Simulation summary

Compound; Symmetry; Functional; Result
tetragonal RaCd2P2; I4/mmm, #139; DD-RSH-CAM with spin-orbit coupling; calculated band gap 0.91 eV
cubic Cs2GaMoF6; Fm-3m, #225; r2SCAN+U; energy of formation -2.70 eV per atom